Simulation summary

| Crystal | Case | Functional | Remark | Result |
|---|---|---|---|---|
| amorphous Ga-Zn oxide (Ga:Zn = 1:2) | O atom (bonded to 2 Ga and 1 Zn; to 2 Ga and 2 Zn without the defect; 3.00 Å from the defect) at an O vacancy with one H 3.9 Å away (charge -1; as H on metal; the missing O was bonded to 1 Ga and 3 Zn; the metals nearest to the vacant site are Zn at 1.5 Å, Zn at 1.6 Å, Zn at 1.8 Å, Zn at 2.0 Å and Zn at 3.3 Å) | LAK on r2SCAN geometries | such values missed their lab check; a learned potential made the glass; metals trap two of the electrons, and in HSE06 such forms are almost never as stable as charge +1 | ¹⁷O C_Q 4.39 MHz |
| amorphous oxide of In and Ga in the atomic ratio 3:1 | O atom (bonded to 1 In and 2 Ga; 3.98 Å from the defect) at interstitial H (charge -1; as H on metal; nearest metals In at 1.8 Å, In at 2.3 Å, Ga at 2.4 Å, Ga at 2.6 Å and Ga at 2.9 Å) | HSE06 on r2SCAN geometries | such values missed their lab check; a learned potential made the glass; it may ionize in a larger cell; usually not the lowest form at this charge | ¹⁷O C_Q 4.21 MHz |
| a-InGaZnO (In:Ga:Zn = 1:3:2) | O atom (neighbours Ga at 1.93 Å (which has 3 O), Ga at 1.97 Å (4 O), Zn at 2.10 Å (5 O), In at 2.27 Å (5 O); 2.87 Å from the defect) at an O vacancy (charge 0; the missing O was bonded to 2 Ga and 1 Zn; nearest metals Ga at 1.5 Å, Ga at 1.5 Å, Zn at 2.0 Å, Ga at 2.9 Å and Zn at 3.5 Å) | LAK on r2SCAN geometries | such values missed their lab check; a learned potential made the glass | ¹⁷O C_Q 2.37 MHz; quadrupole asymmetry parameter η 0.14 |
| a-InGaZnO (In:Ga:Zn = 2:3:1) | O atom (bonded to 3 In and 1 Ga; 2.74 Å from the defect) at an O vacancy (charge 0; the missing O was bonded to 2 In and 2 Ga; nearest metals Ga at 1.7 Å, In at 1.9 Å, Ga at 2.6 Å, In at 2.7 Å and Ga at 3.6 Å) | HSE06 on r2SCAN geometries | such values missed their lab check; a learned potential made the glass | ¹⁷O C_Q -1.45 MHz |
| amorphous oxide of In and Zn in the atomic ratio 1:2 | O atom (bonded to 1 In and 3 Zn; 2.05 Å from the defect) at an O vacancy (charge +2; the missing O was bonded to 5 Zn; nearest metals Zn at 2.0 Å, Zn at 2.1 Å, Zn at 2.1 Å, Zn at 2.5 Å and Zn at 2.5 Å) | HSE06 on r2SCAN geometries | such values missed their lab check; a learned potential made the glass; includes a lasting rearrangement of the glass | ¹⁷O C_Q -3.09 MHz |
| amorphous oxide of Ga and Zn in the atomic ratio 5:1 | O atom (bonded to 3 Ga; 2.96 Å from the defect) at an O vacancy (charge +2; the missing O was bonded to 3 Ga and 1 Zn; nearest metals Ga at 1.9 Å, Ga at 2.3 Å, Zn at 2.5 Å, Ga at 2.8 Å and Ga at 3.0 Å) | LAK on r2SCAN geometries | such values missed their lab check; a learned potential made the glass; includes a lasting rearrangement of the glass | ¹⁷O C_Q 5.49 MHz |
| a-InGaZnO (In:Ga:Zn = 1:4:1) | O atom (bonded to 3 Ga; 2.93 Å from the defect) at an O vacancy (charge +2; the missing O was bonded to 3 Ga; nearest metals Ga at 2.4 Å, Ga at 2.8 Å, Ga at 2.9 Å, Ga at 3.2 Å and Ga at 3.3 Å) | LAK on r2SCAN geometries | such values missed their lab check; a learned potential made the glass; includes a lasting rearrangement of the glass | ¹⁷O C_Q 4.52 MHz |
| amorphous oxide of In and Ga in the atomic ratio 1:5 | O atom (bonded to 3 Ga; 2.98 Å from the defect) at an O vacancy holding one H (charge +1; as H on metal; the missing O was bonded to 3 Ga; nearest metals Ga at 1.8 Å, Ga at 2.0 Å, Ga at 2.1 Å, Ga at 3.1 Å and Ga at 3.6 Å) | LAK on r2SCAN geometries | such values missed their lab check; a learned potential made the glass | ¹⁷O C_Q 4.97 MHz |
| amorphous In-Ga-Zn oxide (In:Ga:Zn = 3:2:1) | O atom (bonded to 3 In and 1 Ga; 2.74 Å from the defect) at an O vacancy (charge 0; the missing O was bonded to 2 In and 1 Ga; nearest metals In at 1.7 Å, In at 1.9 Å, Ga at 2.6 Å, Ga at 3.1 Å and Ga at 3.4 Å) | LAK on r2SCAN geometries | such values missed their lab check; a learned potential made the glass | ¹⁷O C_Q -1.31 MHz |
| a-InGaZnO (In:Ga:Zn = 2:1:3) | O atom (bonded to 2 In, 1 Ga and 1 Zn; 2.85 Å from the defect) at an O vacancy (charge +2; the missing O was bonded to 2 In and 2 Zn; nearest metals In at 2.4 Å, In at 2.4 Å, Zn at 2.6 Å, Zn at 3.4 Å and Zn at 3.5 Å) | DFT-r2SCAN | such values missed their lab check; a learned potential made the glass | ¹⁷O C_Q 1.96 MHz; quadrupole asymmetry parameter η 0.21 |
| amorphous oxide of In and Zn in the atomic ratio 5:1 | O atom (bonded to 3 In and 1 Zn at 2.00 to 2.27 Å), defect-free, melt-quenched sample 4 | LAK on r2SCAN geometries | such values missed their lab check; a learned potential made the glass | ¹⁷O C_Q 3.19 MHz |
| amorphous oxide of In and Ga in the atomic ratio 1:2 | O atom (bonded to 1 In and 2 Ga; 2.85 Å from the defect) at an O vacancy (charge +2; the missing O was bonded to 3 Ga; nearest metals Ga at 1.8 Å, Ga at 2.1 Å, Ga at 2.8 Å, In at 3.1 Å and Ga at 3.5 Å) | HSE06 on r2SCAN geometries | such values missed their lab check; a learned potential made the glass | ¹⁷O C_Q 5.34 MHz |